Computed values

PBE+D3(BJ) run on ordered TiS1.5Se0.5 (P3m1) (remark: without LO-TO splitting) finished: top zone-centre optical mode = 392 cm-1
optB88-vdW run on Nb2CS (Pmc21), at 4.5 GPa finished: density of states within about 0.2 eV of the Fermi energy = 0.289 states/eV per atom